First-principles data

silanol-terminated SiO2 (α-cristobalite, (101) face) with 4.9 single ≡Si–OH sites per nm², O atom (in C4H15HfN2O3Si; bonded to Si and Hf; accepting an H bond from O) of the adsorbed product of the step Hf-O-H* + SiH(NMe2)3 → Hf-O-SiH(NMe2)2* + HNMe2 (earlier: HfCl4 binds at O-H and loses Cl as HCl, then H2O replaces the grafted group's Cl with OH, releasing HCl (three times)), adsorbed at a surface density of 0.61 × 10¹⁴ per cm² by r²SCAN on r²SCAN+rVV10 geometries (remark: the product may have lower forms) => Bader charge of O (ground state) -1.48 e, Bader charge of O (with the core hole, counting its charge) -0.85 e, adsorbate's gain of Bader electrons with the core hole (which overstates the charge transfer) 0.13
amorphous HfO2 bearing 6.7 OH groups per square nanometer, O atom (in Cl4MoO; bonded to Mo) of reacted MoOCl4 (split into Cl3MoO (on O) and Cl (on Hf)), adsorbed at a surface density of 0.84 × 10¹⁴ per cm² by r²SCAN on r²SCAN+rVV10 geometries (remark: one small patch, and a learned potential made the glass; other products may be lower; less sure, as electrons probably drifted into a level that the hole pulls down) => Bader charge of O (with the core hole, counting its charge) -0.50 e, adsorbate's gain of Bader electrons with the core hole (which overstates the charge transfer) 0.26